Calculations on InH2F (space group P4/mmm) (-0.75% uniaxial strain along [001]) with DFT (LDA) yield an atomic volume of 14.9 Å^3/atom.